{"formula": "alpha-alumina", "sg": "R-3c, No. 167", "case": "Ga_Al center, charge -1, spin 1/2, about C3 symmetry, nucleus: Al with 6 O at 1.85 to 1.99 Å, 3.37 Å from the atom with the most spin, mean of 3 alike", "xc": "r²SCAN on HSE06 geometries", "remark": "this charge is never the stable one", "²⁷Al quadrupolar coupling constant [MHz]": -5.12, "atomic spin population (Voronoi partitioning) [electrons]": 0.002}